Simulation summary

Li4Nb4SO7 [Cm], +1.5% biaxial strain in the (001) plane by DFT (PBEsol) => harmonic average of the effective mass of holes over crystal directions 0.696 m_0, strain energy 3.941 meV per atom, ⟨σ_∥⟩ (tension positive) 4.386 GPa
W3MoO12 [Pmmm] by vdW-DF (remark: doubtful: the gap is so narrow that the bands may be inverted) => harmonic average of the effective mass of holes over crystal directions 1.663 m_0